Calculated properties

Formula  Space group  Case  Functional  Remark  Result
4H-SiC  P63mc  As on Si's site next to Cl on C's site, 4H polytype, charge +1, spin 1/2, on the hexagonal site of C and the hexagonal site of Si, about Cs symmetry, nucleus: C with 4 Si at 1.88 to 1.89 Å, 4.4 Å from the atom with the most spin  PBEsol on HSE06 geometries  -  isotropic ¹³C hyperfine coupling constant 21.0 MHz; ¹³C anisotropic hyperfine parameter b (A∥ = a + 2b) 1.23 MHz; ∫(ρ↑ − ρ↓) dV over the atom's Voronoi cell 0.013 electrons
diamond (carbon)  -  (Mg_{C}–V_{C}) defect complex, charge -2, spin 1, about D3d symmetry, nucleus: C with 4 C at 1.53 to 1.55 Å, 2.43 Å from the atom with the most spin, mean of 6 alike  r2SCAN on HSE06 geometries  in a test radical the isotropic part was over 25% off the all-electron value  isotropic ¹³C hyperfine coupling constant 7.17 MHz; ¹³C anisotropic hyperfine parameter b (A∥ = a + 2b) 1.16 MHz